the study of doping limits (r2SCAN, against HSE06's band edges) predicts that Sc2SeS2 (Immm) has an E_C − E_F at the n-type doping limit of -0.44 eV, a p-type doping limit relative to the valence band maximum of 0.53 eV and a lower of the n-type and p-type doping limits of -0.44 eV.
the study of doping limits (r2SCAN+rVV10, against HSE06's band edges) predicts that orthorhombic PbGeS2 (#26) has an E_C − E_F at the n-type doping limit of 0.34 eV.
the study of doping limits (r2SCAN, against HSE06's band edges) gives tetragonal Cd2GeTe4 (#82) an E_C − E_F at the n-type doping limit of 0.05 eV and a p-type doping limit relative to the valence band maximum of 0.20 eV.
the study of doping limits (r2SCAN+rVV10, against HSE06's band edges) gives tetragonal Ag2CdSnTe4 (#121) an E_C − E_F at the n-type doping limit of 0.12 eV, a p-type doping limit relative to the valence band maximum of 0.07 eV and a lower of the n-type and p-type doping limits of 0.07 eV.
the study of doping limits (r2SCAN, against HSE06's band edges) predicts that orthorhombic Ag3AsS4 (#31) has an E_C − E_F at the n-type doping limit of 0.38 eV.
the study of doping limits (r2SCAN, against HSE06's band edges) gives Na2BaGeO4 (I-42m) an E_C − E_F at the n-type doping limit of 0.75 eV.
the study of doping limits (r2SCAN+rVV10, against HSE06's band edges) gives Ag2In2Se3S (C2) an E_C − E_F at the n-type doping limit of -0.11 eV and a p-type doping limit relative to the valence band maximum of 0.09 eV.
the study of doping limits (r2SCAN, against HSE06's band edges) predicts that monoclinic BaAs2O6 (#15) has an E_C − E_F at the n-type doping limit of 0.81 eV.
the study of doping limits (r2SCAN, against HSE06's band edges) gives orthorhombic LiB6C (#38) an E_C − E_F at the n-type doping limit of -0.59 eV and a p-type doping limit relative to the valence band maximum of -0.24 eV.
the study of doping limits (r2SCAN+rVV10, against HSE06's band edges) predicts that tetragonal MgCdSn2As4 (#82) has an E_C − E_F at the n-type doping limit of -0.45 eV and a p-type doping limit relative to the valence band maximum of 0.24 eV.
the study of doping limits (r2SCAN, against HSE06's band edges) predicts that MgCdSi2As4 (I-4) has an E_C − E_F at the n-type doping limit of 0.30 eV and a p-type doping limit relative to the valence band maximum of -0.02 eV.
the study of doping limits (r2SCAN, against HSE06's band edges) gives AgZnInS3 (Cm) an E_C − E_F at the n-type doping limit of 0.176 eV and a p-type doping limit relative to the valence band maximum of 0.24 eV.